{"compound": "ZrSe₅", "space_group": "Cmcm, orthorhombic", "method": "Boltzmann equation in r²SCAN+rVV10", "proportion of κL due to wave-like phonon tunnelling at 300 K (Boltzmann equation, r2SCAN) [%]": 6.00, "mode-averaged phonon linewidth normalized by frequency at 300 K in r2SCAN with van der Waals corrections [%]": 2.8}
{"compound": "Cd₂ZnS₃", "space_group": "Imm2, orthorhombic", "method": "Boltzmann equation in r²SCAN", "proportion of κL due to wave-like phonon tunnelling at 300 K (Boltzmann equation, r2SCAN) [%]": 0.80, "anisotropy factor κ_lat(max)/κ_lat(min) at T = 300 K from the BTE with the r2SCAN meta-GGA": 1.19, "lattice contribution to the thermal conductivity along the least conducting axis at 300 K, calculated by solving the BTE with the r²SCAN functional [W/mK]": 9.23, "mean fractional phonon linewidth at T = 300 K from r²SCAN Boltzmann transport calculations [%]": 1.01, "r2SCAN direction-averaged lattice thermal conductivity κL at 300 K [W/mK]": 10.1}
{"compound": "ZrSnTe₄", "space_group": "Cmc2₁, orthorhombic", "method": "Boltzmann equation in r²SCAN+rVV10", "proportion of κL due to wave-like phonon tunnelling at 300 K (Boltzmann equation, r2SCAN) [%]": 1.91, "anisotropy factor κ_lat(max)/κ_lat(min) at T = 300 K from the BTE with the r2SCAN meta-GGA": 7.20, "lattice contribution to the thermal conductivity along the least conducting axis at 300 K, calculated by solving the BTE with the r²SCAN functional [W/mK]": 0.83, "mean fractional phonon linewidth at T = 300 K from r²SCAN Boltzmann transport calculations [%]": 1.71}
{"compound": "Cu₂MgSiTe₄", "space_group": "I4̄2m, tetragonal", "method": "Boltzmann equation in r²SCAN", "proportion of κL due to wave-like phonon tunnelling at 300 K (Boltzmann equation, r2SCAN) [%]": 1.10, "anisotropy factor κ_lat(max)/κ_lat(min) at T = 300 K from the BTE with the r2SCAN meta-GGA": 1.26, "lattice contribution to the thermal conductivity along the least conducting axis at 300 K, calculated by solving the BTE with the r²SCAN functional [W/mK]": 5.26, "mean fractional phonon linewidth at T = 300 K from r²SCAN Boltzmann transport calculations [%]": 1.22, "average lattice thermal conductivity at 300 K from the Boltzmann transport equation with r2SCAN [W/mK]": 6.16}
{"compound": "Pb4RhSb3O13", "space_group": "R3m", "method": "Boltzmann equation in r²SCAN", "proportion of κL due to wave-like phonon tunnelling at 300 K (Boltzmann equation, r2SCAN) [%]": 32.67, "anisotropy factor κ_lat(max)/κ_lat(min) at T = 300 K from the BTE with the r2SCAN meta-GGA": 1.03, "lattice contribution to the thermal conductivity along the least conducting axis at 300 K, calculated by solving the BTE with the r²SCAN functional [W/mK]": 1.45, "mean fractional phonon linewidth at T = 300 K from r²SCAN Boltzmann transport calculations [%]": 3.62, "r2SCAN direction-averaged lattice thermal conductivity κL at 300 K [W/mK]": 1.48}
{"compound": "CuAlGeSe₄", "space_group": "I4̄, tetragonal", "method": "Boltzmann equation in r²SCAN", "proportion of κL due to wave-like phonon tunnelling at 300 K (Boltzmann equation, r2SCAN) [%]": 0.99, "anisotropy factor κ_lat(max)/κ_lat(min) at T = 300 K from the BTE with the r2SCAN meta-GGA": 1.12, "lattice contribution to the thermal conductivity along the least conducting axis at 300 K, calculated by solving the BTE with the r²SCAN functional [W/mK]": 6.70, "mean fractional phonon linewidth at T = 300 K from r²SCAN Boltzmann transport calculations [%]": 1.39, "average lattice thermal conductivity at 300 K from the Boltzmann transport equation with r2SCAN [W/mK]": 6.96}
{"compound": "Lu4Hf3O12", "space_group": "P-1", "method": "Boltzmann equation in r²SCAN", "proportion of κL due to wave-like phonon tunnelling at 300 K (Boltzmann equation, r2SCAN) [%]": 20.69, "maximum-to-minimum directional phonon thermal conductivity ratio at 300 K from the r²SCAN functional": 1.47, "smallest principal value of the lattice thermal conductivity tensor at 300 K calculated with the r²SCAN functional [W/mK]": 2.56, "mode-averaged phonon linewidth normalized by frequency at 300 K with the r2SCAN meta-GGA [%]": 2.7, "average lattice thermal conductivity at 300 K from the Boltzmann transport equation with r2SCAN [W/mK]": 3.11}
{"compound": "CdBe₄Te₅", "space_group": "I4̄m2, tetragonal", "method": "Boltzmann equation in r²SCAN+rVV10", "proportion of κL due to wave-like phonon tunnelling at 300 K (Boltzmann equation, r2SCAN) [%]": 0.76, "anisotropy factor κ_lat(max)/κ_lat(min) at T = 300 K from the BTE with the r2SCAN meta-GGA": 2.66, "lattice contribution to the thermal conductivity along the least conducting axis at 300 K, calculated by solving the BTE with the r²SCAN functional [W/mK]": 5.11, "mean fractional phonon linewidth at T = 300 K from r²SCAN Boltzmann transport calculations [%]": 0.65, "mean phonon thermal conductivity κph at 300 K calculated using r2SCAN with van der Waals corrections [W/mK]": 10.8}
{"compound": "zinc-blende gallium arsenide", "space_group": "F4̄3m, cubic", "measured": "thermal conductivity 0.46 W/(cm K) (300 K)", "method": "Boltzmann equation in r²SCAN+rVV10", "proportion of κL due to wave-like phonon tunnelling at 300 K (Boltzmann equation, r2SCAN) [%]": 0.00, "anisotropy factor κ_lat(max)/κ_lat(min) at T = 300 K from the BTE with the r2SCAN meta-GGA": 1.00, "lattice contribution to the thermal conductivity along the least conducting axis at 300 K, calculated by solving the BTE with the r²SCAN functional [W/mK]": 45.97, "mean fractional phonon linewidth at T = 300 K from r²SCAN Boltzmann transport calculations [%]": 0.50, "mean phonon thermal conductivity κph at 300 K calculated using r2SCAN with van der Waals corrections [W/mK]": 45.97}
{"compound": "calcium metagermanate wollastonite", "method": "Boltzmann equation in r²SCAN", "proportion of κL due to wave-like phonon tunnelling at 300 K (Boltzmann equation, r2SCAN) [%]": 21.44, "anisotropy factor κ_lat(max)/κ_lat(min) at T = 300 K from the BTE with the r2SCAN meta-GGA": 1.37, "smallest principal value of the lattice thermal conductivity tensor at 300 K calculated with the r²SCAN functional [W/mK]": 2.25, "mean fractional phonon linewidth at T = 300 K from r²SCAN Boltzmann transport calculations [%]": 3.94, "average lattice thermal conductivity at 300 K from the Boltzmann transport equation with r2SCAN [W/mK]": 2.70}
{"compound": "Mg4Se3S", "space_group": "Pmm2", "method": "Boltzmann equation in r²SCAN+rVV10", "proportion of κL due to wave-like phonon tunnelling at 300 K (Boltzmann equation, r2SCAN) [%]": 0.77, "anisotropy factor κ_lat(max)/κ_lat(min) at T = 300 K from the BTE with the r2SCAN meta-GGA": 1.30, "lattice contribution to the thermal conductivity along the least conducting axis at 300 K, calculated by solving the BTE with the r²SCAN functional [W/mK]": 13.19, "mean fractional phonon linewidth at T = 300 K from r²SCAN Boltzmann transport calculations [%]": 0.74, "mean phonon thermal conductivity κph at 300 K calculated using r2SCAN with van der Waals corrections [W/mK]": 14.72}
{"compound": "pyrochlore Y₂Mn₂O₇", "method": "Boltzmann equation in r²SCAN", "proportion of κL due to wave-like phonon tunnelling at 300 K (Boltzmann equation, r2SCAN) [%]": 12.27, "mean fractional phonon linewidth at T = 300 K from r²SCAN Boltzmann transport calculations [%]": 2.61}